Computed values

α-quartz SiO2 (space group P3221), Cu_i–N_O pair, charge 0, atom: Si with 3 O at 1.63 to 1.64 Å and 1 N at 1.66 Å, 1.7 Å from the defect; DFT (r2SCAN); Bader charge of Si (ground state) 3.22 e; change in the Bader charge of Si (from the perfect crystal) -0.04 e